Compound & Symmetry & Method & Mean atomic volume [Å^3/atom] \\
\hline
CaO2 & Immm & SCAN & 13 \\